First-principles data

compound & symmetry & system & theory & remark & result \\
\hline
aqueous cleavage of the Si-N bond of Si(OH)3-NH2 (a cluster model of silicon nitride) by NH2OH (by its O) & - & 1 M etchant, 3 more waters treated explicitly, associative channel & r2SCAN-D4/SMD//B3LYP-D4 & this method missed its lab check & free energy of the pre-reaction complex with respect to the isolated reactants at 25 °C 10.9 kJ/mol; Gibbs free energy of the first transition state (Si-O bond formation) relative to the separated reactants at 25 °C 36.3 kJ/mol; Gibbs free energy of the first intermediate (adduct) relative to the separated reactants at 25 °C 11.6 kJ/mol; Gibbs energy ΔG of the 2nd intermediate (addition complex) relative to the infinitely separated reactants at 25 °C -8.2 kJ/mol; Gibbs free energy of TS3 (Si-N bond cleavage) relative to the separated reactants at 25 °C 10.8 kJ/mol; G$_{rel}$ of the product complex (25 °C, reference: infinitely separated reactants) -34.5 kJ/mol \\
diamond cubic silicon & Fd-3m & substitutional As impurity paired with the C interstitial, overall spin moment 1 μB when the defect charge is 0, 0 μB when it is -1 & HISS & it has rearranged away from the named sites; such values missed their lab check & ΔE$_{rel}$ at q = 0, initial geometry q = -1 0.12 eV; Huang–Rhys factor in charge state 0, starting from the geometry of charge state -1 3.6; effective phonon frequency ħΩ for charge state 0 in the 0/-1 configuration coordinate diagram 34 meV; ΔE$_{rel}$ at q = -1, initial geometry q = 0 0.12 eV; Huang–Rhys factor in charge state -1, starting from the geometry of charge state 0 3.4; effective phonon frequency ħΩ for charge state -1 in the 0/-1 configuration coordinate diagram 36 meV \\
fluorinated bixbyite In$_2$O$_3$(111) with 10.1 F/nm² & - & etch step *InF4 + *O + HF(g) + HF(g) → *InF4-F + *O-H + HF(g) (HF splitting its H-F bond over InF4 and O, with a second HF as the proton's relay), 1.78 nm² surface cell & ωB97M-V//r2SCAN+rVV10 & not checked against measurements; the surface has many forms, and lower ones may exist & reaction energy at infinite separation of both reactants and products -0.90 eV; energy of the adsorbed products relative to the separated reactants, before desorption -1.65 eV; desorption energy of the gaseous reaction product 0.76 eV \\
4H-silicon carbide & - & Sc at the Si position, at the k site of Si, total magnetic moment 1 μ_B for q = 0 and 0 μ_B for q = -1 & HSE06 & such barriers missed their lab check, and real ones can be far lower & Marcus activation energy for hole capture by the defect in charge state -1 0.00 eV \\
gas-phase reaction YCp2(NH2) → YCp2 + NH2 & - & - & r2SCAN-D4//PBE0-D3(BJ) & not checked against measurements & BDE at 298 K 404.8 kJ/mol \\
α-quartz silicon dioxide & - & Al at the Si position paired with the H interstitial, charge +1, spin 1/2, about C1 symmetry, nucleus: Al with 4 O at 1.66 to 1.83 Å, part of the defect, 1.76 Å from the atom with the most spin & r2SCAN on HSE06 geometries & HSE06, which gave the structure, may spread the hole too far; the isotropic part lacks core polarization & a$_{iso}$(²⁷Al) -26.8 MHz; ²⁷Al anisotropic hyperfine constant b (A∥ = a + 2b) 0.60 MHz \\
gas-phase bond fission of GeF$_4$(OH$_2$) yielding GeF$_3$(OH$_2$) + F & - & - & r2SCAN-D4//ωB97X-D3(BJ) & not checked against measurements & bond dissociation energy D_0 5.10 eV \\
perovskite SrTiO$_3$ with 1 Sr substituting for Ti and 1 O vacancy per 8 formula units & - & relaxed to zero stress, lowest-energy configuration sampled, SG P1 & r2SCAN+rVV10 & not checked against measurements & average length of the bonds to strontium 2.648 Å; shortest Sr–ligand distance 2.258 Å; effective CN of Sr atoms 8.9; greatest distance of any Sr atom from its ideal site 0.53 Å; average length of the bonds to titanium 1.925 Å; shortest Ti–ligand distance 1.730 Å \\
IGZO & P2/m & Os at the Ga position, no cation disorder, net spin moment per supercell 2 μB in charge state +1 and 3 μB in charge state 0 & HISS & a lower electronic state was found; such values missed their lab check & ΔE$_{rel}$ at q = +1, initial geometry q = 0 1.41 eV; Huang–Rhys factor in charge state +1, starting from the geometry of charge state 0 29; effective phonon frequency ħΩ for charge state +1 in the +1/0 configuration coordinate diagram 45 meV; ΔE$_{rel}$ at q = 0, initial geometry q = +1 1.32 eV; Huang–Rhys factor in charge state 0, starting from the geometry of charge state +1 35; effective phonon frequency ħΩ for charge state 0 in the +1/0 configuration coordinate diagram 34 meV \\
monoclinic hafnia & - & Rh interstitial, overall spin moment 1 μB when the defect charge is +2, 0 μB when it is +1 & HISS & such values missed their lab check & emission bandwidth at 0 K for electron capture by a center of charge +2 0.52 eV \\
amorphous In-Ga-Zn oxide (In:Ga:Zn = 1:3:2) & - & Ga atom (bonded to 4 O; 3.27 Å from the defect) at interstitial H (charge -1; as H on metal; nearest metals Ga at 1.5 Å, Zn at 2.6 Å, Ga at 3.0 Å, Ga at 3.0 Å and Ga at 3.1 Å) & LAK on r2SCAN geometries & such values missed their lab check; a learned potential made the glass; usually not the lowest form at this charge & C_Q(⁷¹Ga) -14.7 MHz \\
amorphous ternary oxide containing gallium and zinc in a mole ratio of 1 to 2 & - & O atom (bonded to 2 Ga and 1 Zn; 2.34 Å from the defect) at an O vacancy (charge +2; the missing O was bonded to 4 Zn; nearest metals Zn at 2.1 Å, Zn at 2.4 Å, Zn at 2.5 Å, Zn at 2.9 Å and Ga at 3.0 Å) & r²SCAN & not checked against measurements; a learned potential made the glass; includes a lasting rearrangement of the glass; without the cell's charged background, about 0.2 eV higher per unit of positive charge; with the core hole its sign may differ & ΔE$_B$(O 1s, initial state) with respect to the pristine-film O average 0.16 eV; O 1s BE shift (initial state only, same atom, defective minus pristine) 0.39 eV \\
CHNH/W(110) & - & - & rev-vdW-DF2 & - & sum of net atomic Bader charges over the adsorbate -1.11 e; work function shift on adsorption at 1 adsorbate per 1.14 nm² -0.55 eV; highest harmonic vibrational frequency of the adsorbate 3308 cm⁻¹ \\
gaseous ReI5 & - & name: rhenium pentaiodide & ωB97M-V//ωB97X-D3(BJ) & not checked against measurements; includes a large, rough spin-orbit shift; spin-contaminated & first vertical ionization energy 8.40 eV \\
gas-phase dissociative ionization e⁻ + GeMeCl → GeMe⁺ + Cl + 2 e⁻ & - & - & r2SCAN-D4//ωB97X-D3(BJ) & not checked against measurements & 0 K thermochemical threshold energy 11.31 eV \\
gaseous PdCp(allyl) & - & name: (allyl)(cyclopentadienyl)palladium & ωB97M-V//ωB97X-D3(BJ) & - & carbon 2p content of the orbital containing the added electron in the rearranged negative ion 64 %; palladium 4d content of the orbital containing the added electron in the rearranged negative ion 33 %; root-mean-square radius of the orbital occupied by the excess electron in the rearranged anion 2.4 Å \\
MoO$_2$Cl$_2$(a) + AlH$_3$(a) → AlH$_3$Cl(a) + MoO$_2$Cl(a) on a Mo(110) surface & - & - & optB88-vdW//rev-vdW-DF2 & this method puts whole depositions too far uphill; a bond is so stretched that an adsorbate may be little more than its pieces & ΔE$_{rxn}$ (species adsorbed separately) 0.10 eV \\
gaseous YF2 & - & name: yttrium difluoride & ωB97M-V//ωB97X-D3(BJ) & - & AIE 6.41 eV \\
c-C(CHCH$_3$)CHCHCHCH on IrAl(110) with mixed Al/Ir termination & - & - & rev-vdW-DF2 & this method missed its lab check on binding energies & Gibbs adsorption energy within the harmonic approximation at 200 °C and 10 Pa -0.96 eV; Gibbs adsorption energy within the harmonic approximation at 300 °C and 10 Pa -0.66 eV; Gibbs adsorption energy within the harmonic approximation at 400 °C and 10 Pa -0.37 eV \\
a-Al$_2$O$_3$/a-InGa$_3$Zn$_2$O$_8$ stack & - & Ga atom (bonded to 5 O at 1.94 to 2.06 Å; 0.7 Å into the amorphous Al2O3 from the interface) in a stack & PBEsol ΔSCF on HSE06 geometries & atoms' shifts narrowly missed their lab check; one small model of the interface; includes this model's interface dipole & gallium 2p binding energy minus its average over the interior of the amorphous InGa$_3$Zn$_2$O$_8$ layer 0.38 eV; Ga 2p BE shift due to initial-state effects, relative to the average BE inside the a-InGa$_3$Zn$_2$O$_8$ layer 0.20 eV; final-state screening component of the Ga 2p XPS shift from the mean line in the bulk-like region of the amorphous InGa$_3$Zn$_2$O$_8$ 0.18 eV \\
gaseous GaMe2I & - & name: iododimethylgallium & ωB97X-D3(BJ) & - & zero point energy (ZPE) 1.980 eV \\
acetone adsorbed on bare NiSi(010), in the setting Pnma, whose b is the shortest axis & - & coverage 0.89 per nm², intact & rev-vdW-DF2 & not checked against measurements; the thin slab distorts; the surface is metastable, as it has a lower form & ΔE$_{ads}$ (negative means binding) -2.09 eV \\
a-Al$_2$O$_3$ (OH coverage 7.2 nm⁻²) after Ru(dmbd)(CO)$_3$(g) → Ru(dmbd)(CO)$_2$(ads) + CO(g) & - & reaction Ru(dmbd)(CO)2* + H2 → RuH(CO)2(dmbd·H)*, 1.11 nm² supercell, gas pressure 10 Pa & transition-state theory on ωB97M-V//r2SCAN+rVV10 & not checked against measurements; a higher saddle may lie on the way; an unconfirmed saddle; from a constrained structure, not a true saddle; one patch of a glass that a learned potential made; the slab has a lower form & log10 of the rate constant from the adsorbed state in s⁻¹ at 250 °C 0.4 \\
gaseous IF3 & - & name: iodine trifluoride & ωB97M-V//ωB97X-D3(BJ) & - & positive-ion energy change on relaxing from the neutral's geometry -0.20 eV; change in anion energy upon geometry optimization from the neutral structure -1.28 eV \\
Ge(001)-2×1 surface without adsorbates & - & band of the Ge-Si stretch of SiH2 bonded to Ge and Si (one mode per cell) at the reacting site after the step Si2H6(g) → Si2H5* + H* (at neighbouring atoms of two dimers in one row (bare Ge and bare Ge)), cell area 2.6 nm² & PBEsol & the product may have lower forms & d$_{avg}$ of the bonds involved in the stretching mode 2.383 Å \\
gas-phase reaction InHMe2 → InMe2 + H & - & - & ωB97M-V//PBE0-D3(BJ) & not checked against measurements & BDE at 298 K 301.2 kJ/mol; Δ$_r$G (298 K, 1 bar) 266 kJ/mol; Δ$_r$G (500 K, 1 bar) 242 kJ/mol; Δ$_r$G (700 K, 1 bar) 218 kJ/mol \\
B(OH)$_2$-OSi(OH)$_3$ + H$_3$O⁺ acid hydrolysis reaction in water (B-O cleavage, borosilicate glass cluster model) & - & 1 M etchant, 3 more waters treated explicitly, associative channel & r2SCAN-D4/SMD//B3LYP-D4 & this method missed its lab check; probably too high, as the hydronium must stay beside the bond & effective activation Gibbs energy at 25 °C (maximum rise above the lowest preceding minimum, reactants included) 69.9 kJ/mol; log10 of the per-bond transition state theory rate in s⁻¹ at 25 °C in 1 M etchant 0.5 \\
amorphous carbon-doped silicon oxide (SiCOH) with a methyl/Si molar ratio of unity (represented by Si$_{22}$C$_{22}$O$_{33}$H$_{66}$) & - & reaction Si-O + NH3 → Si-NH2 + H-O of one molecule with one Si-O bond, site selected as typical, Si–O distance 1.63 Å, first shell of 3 O and 1 C for the attacked Si and 2 Si for the leaving O, Si–O–Si = 148° & PBE0-D3(BJ) on r2SCAN+rVV10 geometries & the same calculation in r2SCAN+rVV10 missed its lab check on reaction energies; the glass is a bond-switching model & ΔE$_{rxn}$ (vs. free molecule + empty glass, negative = favourable) 0.59 eV \\
gas-phase reaction e + BOCl → BCl + O⁺ + 2e & - & - & B2GP-PLYP-D3(BJ)//ωB97X-D3(BJ) & not checked against measurements & 0 K thermochemical threshold energy 21.93 eV \\
Pca2₁ ZrO$_2$ with 6.25% Gd on cation sites, compensated by vacancies on 1.56% of O sites & - & single-domain (111) epitaxial film at -1% in-plane biaxial strain, single Zr$_{30}$Gd$_2$O$_{63}$ SQS, 1 ∥ long axis, 3 ∥ polarization defined relative to the fluorite phase & PBEsol & not checked against measurements & C44 70 GPa; C55 75 GPa; C66 109 GPa \\
extra Mo atom at an interstitial site inside free-standing Janus monolayer MoSSe in the 2H phase & - & - & dielectric-dependent range-separated hybrid r2SCAN & the same atoms are lower as another defect; such values missed their lab check & (0/−) CTL above the VBM 2.24 eV; (0/−) CTL below the CBM 0.35 eV; vacuum-aligned ε(0/-1) -4.09 eV; (−/2−) CTL above the VBM 2.68 eV; (−/2−) CTL below the CBM -0.09 eV; vacuum-aligned ε(-1/-2) -3.65 eV \\
interstitial H in a non-crystalline In-Ga-Zn mixed oxide (In:Ga:Zn = 5:1:6 by moles of metal) & - & mean across samples & HISS & a learned potential made the glass; not checked against measurements & energy below the CB edge at which the formation energies of the most stable +1 site and the most stable -1 site cross (hydride only for charge -1) -0.67 eV \\